{"formula": "S center in Al₄₁Ga₇N₄₈ at −1% lattice strain", "xc": "HSE (32% exact exchange)", "energy over the unstrained binaries [meV per cation]": 19}
{"formula": "Se in Al32Ga11In5N48", "xc": "HSE (32% exact exchange)", "energy over the unstrained binaries [meV per cation]": 58}
{"formula": "Sn center in Al₃₀Ga₁₆B₂N₄₈ at +1% lattice strain", "xc": "HSE (32% exact exchange)", "energy over the unstrained binaries [meV per cation]": 80}
{"formula": "Sn center in Al₁₅Ga₃₃N₄₈ at +2% lattice strain", "xc": "HSE (32% exact exchange)", "energy over the unstrained binaries [meV per cation]": 12}
{"formula": "Ge in Al48N48", "xc": "HSE (32% exact exchange)", "energy over the unstrained binaries [meV per cation]": 0}
{"formula": "Sn in Al35Ga10B3N48", "xc": "HSE (32% exact exchange)", "energy over the unstrained binaries [meV per cation]": 117}
{"formula": "S center in Al₄₀Ga₈N₄₈ at −1% lattice strain", "xc": "HSE (32% exact exchange)", "energy over the unstrained binaries [meV per cation]": 20}
{"formula": "Sn-doped Al₃₆Ga₁₂N₄₈", "xc": "HSE (32% exact exchange)", "energy over the unstrained binaries [meV per cation]": 8}
{"formula": "S-doped Al₄₅In₃N₄₈", "xc": "HSE (32% exact exchange)", "energy over the unstrained binaries [meV per cation]": 39}
{"formula": "Ge center in Al₁₃Ga₃₅N₄₈ at +1.35% lattice strain", "xc": "HSE (32% exact exchange)", "energy over the unstrained binaries [meV per cation]": 4}
{"formula": "C-doped Al₃₅Ga₁₀In₃N₄₈", "xc": "HSE (32% exact exchange)", "energy over the unstrained binaries [meV per cation]": 43}
{"formula": "O center in Al₁₂Ga₃₆N₄₈ at +1.5% lattice strain", "xc": "HSE (32% exact exchange)", "energy over the unstrained binaries [meV per cation]": 5}
{"formula": "Sn center in Al₂₆Ga₂₂N₄₈ at +1% lattice strain", "xc": "HSE (32% exact exchange)", "energy over the unstrained binaries [meV per cation]": 8}
{"formula": "S in Al44Ga4N48", "xc": "HSE (32% exact exchange)", "energy over the unstrained binaries [meV per cation]": 3}
{"formula": "Sn in Al39Ga9N48 at +1% strain", "xc": "HSE (32% exact exchange)", "energy over the unstrained binaries [meV per cation]": 4}
{"formula": "Sn center in Al₃₆Ga₁₀B₂N₄₈ at −1.5% lattice strain", "xc": "HSE (32% exact exchange)", "energy over the unstrained binaries [meV per cation]": 105}
{"formula": "C center in Al₁₇Ga₃₁N₄₈ at −0.5% lattice strain", "xc": "HSE (32% exact exchange)", "energy over the unstrained binaries [meV per cation]": 15}
{"formula": "C-doped Al₁₈Ga₃₀N₄₈", "xc": "HSE (32% exact exchange)", "energy over the unstrained binaries [meV per cation]": 9}
{"formula": "S in Al40Ga6In2N48", "xc": "HSE (32% exact exchange)", "energy over the unstrained binaries [meV per cation]": 30}
{"formula": "Ge-doped Al₃₇Ga₁₁N₄₈", "xc": "HSE (32% exact exchange)", "energy over the unstrained binaries [meV per cation]": 7}
{"formula": "Sn-doped Al₂₆Ga₁₉In₃N₄₈", "xc": "HSE (32% exact exchange)", "energy over the unstrained binaries [meV per cation]": 45}